DFT results

Within WC, the (11-20) surface of CoAg (R-3m) (8.1 Å film) is found to have a vacuum work function of 3.9 eV. A 2D form of NbW₃Te₃SSe₄ was studied in DFT-LDA (remark: doubtful), where its vacuum work function equals 5.2 eV. Within DFT (PBEsol), a (100) surface slab of FeCoNi (~12 Å thick ({0001} of the parent hexagonal lattice), outermost Co replaced by Pt) is found to have a vacuum work function of 5.2 eV. A 2D form of Bi2Te3-type indium(III) telluride (No. 166) (2L) was studied in DFT (PBE), where its vacuum work function equals 5.2 eV. Within DFT (PBE), a (001) surface slab of Co₂Ni₂Cu (thickness ≈ 12 Å, indices referred to the ordered cell) is found to have a vacuum work function of 4.5 eV. A (110) surface slab of rhodium (ca. 8 Å thick, outermost rhodium exchanged for nickel) was studied in DFT (PBEsol), where its vacuum work function equals 4.7 eV. a rock-salt cadmium sulfide(1 1 0) slab (thickness t = 5.7 Å) was studied in DFT-LDA, where its vacuum work function equals 4.9 eV. In experiments on CdS (P63mc), the work function is 4.7 eV. Within r2SCAN meta-GGA, a (111) surface slab of gold (thickness: approx. 12 Å) is found to have a vacuum work function of 5.2 eV.